Simulation summary

When SrAu₁₀In₂ (Fmmm, No. 69) is calculated with r²SCAN, the imaginary part of the interband dielectric function at 3 eV is 6.7 and the imaginary part of the interband dielectric function at 5 eV is 4.6.
When Ag₂Au (I4/mmm, No. 139) is calculated with r²SCAN, the imaginary part of the interband dielectric function at 0.5 eV is 18, the imaginary part of the interband dielectric function at 0.75 eV is 22, the imaginary part of the interband dielectric function at 1 eV is 9.3, the imaginary part of the interband dielectric function at 1.25 eV is 4.0, the imaginary part of the interband dielectric function at 1.5 eV is 2.1 and the imaginary part of the interband dielectric function at 2 eV is 0.88.
We ran r²SCAN on PdPt₄B (C2/c, No. 15) and found that its imaginary part of the interband dielectric function at 0.5 eV is 124, its imaginary part of the interband dielectric function at 0.75 eV is 68, its imaginary part of the interband dielectric function at 1 eV is 44, its imaginary part of the interband dielectric function at 1.25 eV is 32, its imaginary part of the interband dielectric function at 1.5 eV is 25 and its imaginary part of the interband dielectric function at 2 eV is 17.
We ran r²SCAN on Ti₂PdC (P6₃/mmc, No. 194) and found that its imaginary part of the interband dielectric function at 3 eV is 19 and its imaginary part of the interband dielectric function at 5 eV is 13.